1. monoclinic Zr4ON3F5 (P21/c, No. 14): DFT-HSE06 computed direct band gap 3.76 eV, computed Eg^SOC 3.62 eV